{"compound": "fully H-terminated Si(110) surface dosed with a further 9.6 H atoms per nm²", "system": "recoil ejection of SiH3 from the surface, kick along the outward normal to the group SiH3 as a whole, which has 1 Si-Si bond to the surface and whose Si lies 2.44 Å below the highest atom, 1.25 nm² cell at 0 K, one trajectory after a recoil of 8.292 eV", "method": "r2SCAN molecular dynamics", "SiH3 kinetic energy perpendicular to the surface at 118.01 fs [eV]": 2.14, "SiH3 kinetic energy perpendicular to the surface at 131.8 fs [eV]": 1.90}